Within GGA-PBEsol, randomly distributed Cu_W substitutional defects in tungsten (W) (space group Im-3m, no. 229) (concentration of 3.0 per 100 host sites) is found to have a r.m.s. atomic displacement √⟨u²⟩ relative to the lattice sites of 0.02 angstrom and a maximum principal strain relative to the perfect crystal at equal volume, in any cell, ±2 percentage points of 0.1 %.
Within GGA-PBEsol, randomly distributed Si_Ca substitutional defects in calcium monosilicide (CaSi) (space group Cmcm, no. 63) (12% of Ca sites, equivalent to 6.2 per 100 total lattice sites) (remark: many defects may have changed form on relaxing) is found to have a r.m.s. atomic displacement √⟨u²⟩ relative to the lattice sites of 0.32 angstrom and a maximum principal strain relative to the perfect crystal at equal volume, in any cell, ±2 percentage points of 2.7 %.
Randomly distributed Nb_Al substitutional defects in aluminum (Al) (space group Fm-3m, no. 225) (concentration of 2.9 per 100 host sites) was studied in GGA-PBEsol, where its r.m.s. atomic displacement √⟨u²⟩ relative to the lattice sites equals 0.04 angstrom and its maximum principal strain relative to the perfect crystal at equal volume, in any cell, ±2 percentage points equals 0.5 %.